DFT results

According to HSE06 hybrid DFT, CuTiTaO₅ (C2/m) has a calculated band gap of 2.22 eV.
According to HSE06 hybrid DFT, Al₃O₄(OH) (Cc) has a calculated band gap of 7.88 eV.
At the r2SCAN meta-GGA level, GaTa3N6 (P-1) shows a calculated band gap of 2.16 eV.
According to r2SCAN meta-GGA, the Cu₃Ti₂TaO₈ (110) surface (P2/m) has an ionization potential of 5.50 eV.
According to r2SCAN meta-GGA, ZrMn₂Ru₃ (P3̄m1) has a largest atomic moment of 3.67 μB, a magnetisation of 0.00 T, a size of the spin polarisation at Fermi level of 0.00 % and a lead of parallel spins over the best other order of -104 meV per magnetic atom.
According to r²SCAN+rVV10, Al₂ZrS₅ (R3m) has a calculated least direct gap of 1.78 eV.
According to r²SCAN+rVV10, Zn₄InP₅ (Pnma) has a net magnetic moment of 0.00 μB per atom.
At the r²SCAN with spin-orbit coupling level, W₂O₅I₂ (C2/c) shows a share of Rashba's pattern in the conduction edge's spins in r2SCAN of 0.00 % and a valley splitting of the valence edge in r2SCAN of 0.000 meV.